DFT results

compound & symmetry & theory & formation energy [eV/atom] \\
\hline
Li₂CuSiP & R3m, #160 & PBE & -0.32 \\
TaI₂Br₃ & Pmmn, #59 & rev-vdW-DF2 & -0.66 \\